Computed values

Calculations on monoclinic PtNiPd4Co2 (space group Pm) with SOGGA11 yield a D(E) averaged from about 0.4 eV below to about 0.4 eV above EF of 1.247 states/eV per atom, a spin polarization near EF of -42.02 % and a maximum site-projected spin moment of 1.934 Bohr magnetons.